DFT results

Task: estimate the SCAN result for K2CuAgHf2S6 (space group Amm2).
Answer: calculated smallest direct gap 1.113 eV